{"compound": "clean Ir(111) single-crystal surface", "system": "ordered monolayer of C6H6O (R-OH → RO* + ½ H2, R = phenyl), packing density 5.24 molecules/nm², 2 per supercell", "method": "optB88-vdW on rev-vdW-DF2 geometries", "remark": "not checked against measurements; a thicker slab probably binds a little more strongly", "ΔE_rxn per molecule (vs uncoated surface + gas, negative if favourable) [eV]": -0.34}